Calculated properties

Ca2O18RaSn3Te3 in P312; r2SCAN; theoretical density: 5.69 g/cm³; formation energy ΔE_cp relative to the most competing phases: 0 meV/atom; cohesive energy E_c: 4.65 eV per atom
Be2GeO4 in I-42m; HSE06; computed E_g^dir: 6.25 eV
Cd3Cs2Te4 in Ibam; r2SCAN+rVV10; E_f: -0.87 eV per atom
AlIn2Sb3 in I-4m2; r2SCAN+rVV10; bulk modulus B: 50 GPa
CuNi3Si4 in Pm; r2SCAN; bulk modulus B: 161 GPa
C4HfTa3 in Pm-3m; r2SCAN; shear modulus G: 229 GPa; Young's modulus E: 553 GPa
B2F7NO2 in C2; BSE on r2SCAN; linear dichroism at the O 1s absorption edge: 11.78 Mb; energy of the first O K-edge peak below the conduction band minimum (BSE): 8.9 eV
O12Sn5Ti in P-42_1m; HSE06; computed E_gap: 3.05 eV
YSc2Se3 in P-3m1; anisotropic Eliashberg theory in r2SCAN; r2SCAN superconducting critical temperature from the anisotropic Eliashberg equations: 9.4 K
RbNbO2 in Pma2; r2SCAN+rVV10; volume: 21.9 Å³ per atom
CaBi2Ta2O9 in C2/m, (110) surface; r2SCAN+rVV10; E_surf: 1.07 J m⁻²
B2CaO4 in Pbcn; the Bethe-Salpeter equation (on r2SCAN's bands); E_b^BSE (lowest singlet exciton): 1.302 eV; E(first bright exciton) − E(S_1): 483 meV; E(first non-dark singlet) − E(S_1): 0.000 meV; total oscillator strength of the first bright excitonic transition: 1.15 per nm³; oscillator strength of the first bright exciton along its strongest polarization direction: 3.5 per nm³; exciton singlet–triplet splitting: 171.8 meV
GeN4SiZn2 in I-4; HSE06; E_f: -0.56 eV per atom
CILa in C2/m; r2SCAN, for the best-conducting or the mean polarisation; lowest plasmon resonance energy (max-conductivity or avg. polarization): 2.05 eV
CaNiSn3 in I4mm; r2SCAN; maximum zone-center phonon frequency without the nonanalytic correction: 237 1/cm; lowest optic-mode frequency ω_opt,min: 62 1/cm; vibrational frequency of calcium moving in phase with its own copies: 114 1/cm
PbMnO3 in P63/mmc; r2SCAN+U; magnetization M: 0.00 μB/atom
BiCd2I4Sb in P2/m; HSE06; computed E_g^dir: 1.12 eV
C3V4 in R-3m, spin-orbit: if heavy; r2SCAN; r2SCAN resistivity of a square wire of width 8 nm at 300 K, including any spin-orbit correction: 41.8 μΩ cm
Nb2O6Ti in P4_2/mnm; HSE06; computed E_g^dir: 0.63 eV
WSeS in P-3m1, temperature: 300; Boltzmann equation in r2SCAN+D4; directionally averaged lattice thermal conductivity κ_L at 300 K from the r2SCAN phonon BTE: 71.67 W/mK; r2SCAN BTE phonon thermal conductivity κ_ph in the direction of poorest heat conduction at 300 K: 0.58 W/mK; r2SCAN+rVV10 anisotropy ratio (max/min) of the lattice thermal conductivity at 300 K: 183.4; average frequency-normalised phonon broadening at 300 K from r2SCAN including dispersion interactions: 0.2 %; r2SCAN BTE coherent share of κ_lat at 300 K: 0.00 %
Ge2NiO6 in P4_2/mnm; r2SCAN; E_f: -1.45 eV per atom
dimorphite (As4S3); HSE06; computed E_g^dir: 2.71 eV
(331)-oriented ErHg2Mg surface in Fm-3m; r2SCAN; E_vac − E_F: 3.87 eV
Y4BiTe3 in Pm-3m; r2SCAN; imaginary part of the interband dielectric function averaged over 800–2500 nm: 2.8; spectrally averaged (700–1350 nm) volume-normalised absorption of a small nanosphere in water: 22.7 μm² per μm³; spectrally averaged (400–700 nm) volume-normalised absorption of a small nanosphere in water: 14.5 μm² per μm³
IrO6Sm2 in I4_1/a; r2SCAN (remark: 4f moments left out); largest atomic magnetic moment: 1.11 μ_B; μ_0M: 0.00 T; min(E_non-FM) − E_FM: -39 meV per magnetic atom
IrSnTa in F-43m; r2SCAN+rVV10; theoretical density: 13.87 g/cm³; formation energy ΔE_cp relative to the most competing phases: -167 meV/atom; cohesive energy E_c: 7.08 eV per atom
Be2Pt2Zn in Immm, no spin; r2SCAN; E_f: -0.58 eV per atom
AlAs4GaHgSi in Pc; HSE06; E_f: -0.29 eV per atom
Pb2ZrGeO6 in R3m; r2SCAN; magnetization M: 0.00 μB/atom
Y2Sc4Si6O21 in C2/m; HSE06; computed E_gap: 6.45 eV
Al8Hf3N12 in P31m; at 0 K, r2SCAN; max. clamped EO coefficient r_ij: 4.94 pm/V; max. n³r^S/ε (ε parallel to the field): 2.63 pm/V; clamped n³r along the optimal direction: 61.6 pm/V
Mg2GaSbN4 in Pmn21, (010) surface; r2SCAN; E_vac − E_VBM: 4.93 eV